Calculated properties

Within DFT-r2SCAN, C at the metal/ceramic-type coincidence boundary joining Cu(111) to the Si-terminated (111) face of 3C-SiC (lowest-energy site, one solute atom per 0.72 nm², 13:9 surface unit cell match, twist angle 13.9°, SiC strain -1.4% and -1.4%) (remark: an idealized interface, with no sites tried inside the SiC) is found to have a nearest Si neighbor distance of the C solute of 1.85 Å, a q_Bader of the C solute of -1.45 e, an on-site moment of the C solute by Hirshfeld population analysis of 0.00 Bohr magnetons and a Voronoi cell volume of the C solute of 8.8 Å^3.